Simulation summary

Crystal	Space group	System	Theory	Remark	Result
Rh_i in amorphous HfO$_{2}$	-	charge -1, Fermi level at mid-gap, mean over cells' lowest sites	DFT-r2SCAN	not checked against measurements; a learned potential made the glass; the glass settled further in some cells	solution energy referenced to bulk Rh 3.07 eV; solution energy (atomic Rh reference) -2.34 eV
TiSi	Pnma	C trapped at a vacancy of Si, C next to 7 Ti and 2 Si, including the vacancy's formation, C taken from CH4 with release of H2, removed Si referred to the pure element	DFT-r2SCAN	not checked against measurements	solution energy without ZPE correction 3.38 eV; solution energy E$_{sol}$ including zero-point energy 2.76 eV
fluorosilicate glass (SiOF) with 7% F (modelled as Si36F8O68)	-	one NH3 molecule, at one cell's lowest site, centred 2.38 Å from the nearest atom of the undisturbed glass, closest contact N to Si 1.99 Å	r²SCAN on r²SCAN+rVV10 geometries	not checked against measurements; the glass is a bond-switching model	solution energy E$_{sol}$ (gas-phase reference, negative = bound) -0.44 eV
amorphous SiN:H containing 20 at.% hydrogen (modeled as Si$_{44}$N$_{62}$H$_{26}$)	-	one He atom, at one cell's lowest site, centred 2.69 Å from the nearest atom of the undisturbed glass, closest contact He to H 2.69 Å	r²SCAN on r²SCAN+rVV10 geometries	not checked against measurements; the glass is a bond-switching model	solution energy E$_{sol}$ (gas-phase reference, negative = bound) 0.00 eV
amorphous Zr2Al2O7	-	one H2O molecule, at one cell's lowest site, centred 2.37 Å from the nearest atom of the undisturbed glass, closest contact H to O 1.56 Å	r²SCAN on r²SCAN+rVV10 geometries	not checked against measurements; a learned potential made the glass; for the intact gas, which may also react with the glass	solution energy E$_{sol}$ (gas-phase reference, negative = bound) -0.41 eV
Al$_{3}$Ni$_{2}$	#164	bound C–vacancy pair, with the vacancy on the Al site,, the lowest of the inequivalent Al sites, C next to 4 Ni and 1 Al, including the vacancy's formation, C taken from CH4 with release of H2, removed Al referred to the pure element	DFT-r2SCAN	not checked against measurements	solution energy without ZPE correction 5.84 eV; solution energy E$_{sol}$ including zero-point energy 5.23 eV
Ta$_{2}$N	#162	bound Cl–vacancy pair, with the vacancy on the N site,, the lowest of the inequivalent N sites, Cl next to 6 Ta, including the vacancy's formation, Cl taken from Cl2 gas, removed N referred to the pure element	r²SCAN+rVV10 on rescaled r²SCAN geometries	not checked against measurements	solution energy without ZPE correction 6.16 eV; energy of solution corrected for zero-point vibrations using r2SCAN frequencies 6.21 eV
AlOs	#221	bound Cl–vacancy pair, with the vacancy on the Al site,, Cl next to 4 Al and 3 Os, one Os atom moved from its own site to a site of Al, including the vacancy's formation, Cl taken from HCl with release of H2, removed Al referred to the pure element	PBEsol on rescaled r²SCAN geometries	not checked against measurements	solution energy without ZPE correction 5.16 eV; energy of solution corrected for zero-point vibrations using r2SCAN frequencies 5.15 eV
Cu_i in amorphous Ta$_{2}$O$_{5}$	-	charge +2, Fermi level at mid-gap, mean over cells' lowest sites	DD-PBE0 on r²SCAN geometries	not checked against measurements; a learned potential made the glass	solution energy (atomic Cu reference) -3.53 eV
Mo$_{2}$N	#141	tungsten substitutional on molybdenum	optB86b-vdW on r²SCAN geometries	not checked against measurements; the host's order may not be its lowest; the perfect host can distort, which makes this less sure; may not be converged with the cell's size	dissolution energy of W with elemental bulk W and Mo as reference states -0.11 eV
amorphous carbon-doped silicon oxide (SiCOH) with a methyl/Si molar ratio of two thirds (represented by Si$_{27}$C$_{18}$O$_{45}$H$_{54}$)	-	one CH4 molecule, at one cell's lowest site, centred 3.05 Å from the nearest atom of the undisturbed glass, closest contact H to H 2.53 Å	r²SCAN+rVV10	not checked against measurements; the glass is a bond-switching model	solution energy E$_{sol}$ (gas-phase reference, negative = bound) -0.28 eV; solution-energy zero-point correction ΔE$_{ZPE}$ 0.04 eV
ZrN	#225	aluminum substitutional on zirconium	PBEsol on r²SCAN geometries	not checked against measurements	dissolution energy of Al with elemental bulk Al and Zr as reference states 2.49 eV
BPSG with an atomic ratio B:P:Si = 3:2:14 (modeled as Si$_{28}$B$_{6}$P$_{4}$O$_{75}$)	-	one CO molecule, at one cell's lowest site, centred 2.86 Å from the nearest atom of the undisturbed glass, closest contact C to O 2.87 Å	r²SCAN on r²SCAN+rVV10 geometries	not checked against measurements; the glass is a bond-switching model	solution energy E$_{sol}$ (gas-phase reference, negative = bound) -0.01 eV
RuAl	Pm-3m	Si on Ru's site	DFT-r2SCAN	not checked against measurements	dissolution energy of Si with elemental bulk Si and Ru as reference states 0.63 eV
IrAl	Pm-3m	interstitial Cl, most stable site, Cl next to 2 Al and 2 Ir, Cl taken from HCl with release of H2	r²SCAN+rVV10 on rescaled r²SCAN geometries	not checked against measurements; the real crystal is probably full of vacancies, unlike this ideal one; the small cell strains the interstitial, raising its energy	solution energy without ZPE correction 9.39 eV; energy of solution corrected for zero-point vibrations using r2SCAN frequencies 9.42 eV
WSi$_{2}$	#139	titanium substitutional on silicon	DFT-r2SCAN	not checked against measurements; may not be converged with the cell's size	dissolution energy of Ti with elemental bulk Ti and Si as reference states 0.89 eV
TiAlN2	I41/amd	Sn on Ti's site, an ordered alloy	DFT-r2SCAN	not checked against measurements	dissolution energy of Sn with elemental bulk Sn and Ti as reference states 6.37 eV
densified SiO$_{2}$ glass	-	one N2 molecule, at one cell's lowest site, centred 2.47 Å from the nearest atom of the undisturbed glass, closest contact N to O 2.67 Å	r²SCAN+rVV10	not checked against measurements; the glass is a bond-switching model	solution energy E$_{sol}$ (gas-phase reference, negative = bound) 0.27 eV; solution-energy zero-point correction ΔE$_{ZPE}$ 0.05 eV
Cu_i in amorphous LaAlO$_{3}$	-	charge +1, Fermi level at mid-gap, mean over cells' lowest sites	HSE06 on r²SCAN geometries	not checked against measurements; a learned potential made the glass	solution energy (atomic Cu reference) -2.36 eV
interstitial Bi in a-SiCN:H with 39 at.% H	-	charge 0, mean over cells' lowest sites	DFT-r2SCAN	not checked against measurements; the glass is a bond-switching model; the glass settled further in some cells	solution energy referenced to bulk Bi 1.67 eV; solution energy (atomic Bi reference) -0.61 eV
H-free amorphous silicon oxycarbide with 9 at.% C (Si$_{42}$C$_{10}$O$_{64}$ model)	-	one N2 molecule, at one cell's lowest site, centred 3.45 Å from the nearest atom of the undisturbed glass, closest contact N to O 3.27 Å	PBE0-D3(BJ) on r²SCAN+rVV10 geometries	not checked against measurements; the glass is a bond-switching model; for the intact gas, which may also react with the glass	solution energy E$_{sol}$ (gas-phase reference, negative = bound) -0.33 eV
TiC	#225	manganese substitutional on carbon, rich limits set by the pure elements or spontaneous vacancies, ignoring other compounds	RPBE on r²SCAN geometries	not checked against measurements	dissolution energy of Mn from bulk Mn (Ti-rich) 4.49 eV; dissolution energy of Mn from bulk Mn (C-rich) 4.99 eV
MoSi$_{2}$	#139	interstitial sodium atom	RPBE on r²SCAN geometries	not checked against measurements; may not be converged with the cell's size; it pushes an atom of Si off its site	solution energy of Na relative to bulk Na 7.42 eV
an extra Rh atom in fluorosilicate glass (SiOF) with 7% F	-	charge +3, Fermi level at mid-gap, mean over cells' lowest sites	HSE06 on r²SCAN geometries	not checked against measurements; the glass is a bond-switching model	solution energy (atomic Rh reference) 5.87 eV
RuSi	#221	bound S–vacancy pair, with the vacancy on the Ru site,, S next to 6 Si and 2 Ru, including the vacancy's formation, S taken from S2 gas, removed Ru referred to the pure element	PBEsol on rescaled r²SCAN geometries	not checked against measurements	solution energy without ZPE correction 3.72 eV; energy of solution corrected for zero-point vibrations using r2SCAN frequencies 3.75 eV
an extra Zn atom in hydrogenated amorphous silicon nitride (SiN:H) with 20% H	-	charge +1, Fermi level at mid-gap, mean over cells' lowest sites	DD-PBE0 on r²SCAN geometries	not checked against measurements; the glass is a bond-switching model; the guest binds to a flaw of the glass in some cells	solution energy (atomic Zn reference) 0.72 eV
bridged organosilica glass (SiCOH) with 25% CH$_{2}$ and 75% O bridges (simulated as Si$_{32}$C$_{16}$O$_{48}$H$_{32}$)	-	one CO molecule, at one cell's lowest site, centred 2.8 Å from the nearest atom of the undisturbed glass, closest contact O to H 2.82 Å	PBE0-D3(BJ) on r²SCAN+rVV10 geometries	not checked against measurements; the glass is a bond-switching model	solution energy E$_{sol}$ (gas-phase reference, negative = bound) -0.29 eV
Al_i in amorphous Ta$_{50}$N$_{32}$O$_{18}$	-	relaxed from the largest voids, mean over sites	RPBE on r²SCAN geometries	not checked against measurements; a learned potential made the glass; the glass settled further at some sites	solution energy referenced to bulk Al 0.32 eV
Al_i in amorphous Ta$_{39}$Al$_{14}$N$_{47}$	-	relaxed from the largest voids, mean over sites	DFT-r2SCAN	not checked against measurements; a learned potential made the glass	solution energy referenced to bulk Al 0.86 eV
Rh	#225	interstitial carbon atom, most stable site, C next to 6 Rh, C taken from diamond	DFT-r2SCAN	this method missed its lab check on heats of solution	solution energy without ZPE correction 0.98 eV
organosilicate glass (SiCOH) with one methyl group to each Si (modelled as Si22C22O33H66)	-	one H2O molecule, at one cell's lowest site, centred 2.04 Å from the nearest atom of the undisturbed glass, closest contact H to O 1.90 Å	r²SCAN on r²SCAN+rVV10 geometries	not checked against measurements; the glass is a bond-switching model	solution energy E$_{sol}$ (gas-phase reference, negative = bound) -0.41 eV
amorphous Si$_{36}$O$_{75}$H$_{6}$ cell representing SiO$_{2}$ with one OH per six silicon atoms	-	one HF molecule, at one cell's lowest site, centred 2.38 Å from the nearest atom of the undisturbed glass, closest contact H to O 1.56 Å	r²SCAN on r²SCAN+rVV10 geometries	not checked against measurements; the glass is a bond-switching model	solution energy E$_{sol}$ (gas-phase reference, negative = bound) -0.64 eV